1. InGaZnO₄ (amorphous, low density, 5.53 g/cm³), Ga atom (bonded to 4 O; 3.61 Å from the defect) at an O vacancy holding one H (charge -1; as H on metal; the missing O was bonded to 1 In, 2 Ga and 1 Zn; nearest metals Ga at 1.8 Å, In at 2.5 Å, Ga at 2.5 Å, Zn at 2.7 Å and Zn at 2.9 Å): DFT (r2SCAN) (remark: not checked against measurements; a learned potential made the glass; it may ionize in a larger cell; metals trap two of the electrons, and in HSE06 such forms are almost never as stable as charge +1; includes a lasting rearrangement of the glass; without the cell's charged background, about 0.2 eV higher per unit of positive charge; with the core hole its sign may differ) initial-state Ga 1s binding-energy shift (relative to its element's mean in the defect-free film) -0.51 eV, initial-state Ga 1s binding-energy shift (relative to the same atom without the defect) -0.30 eV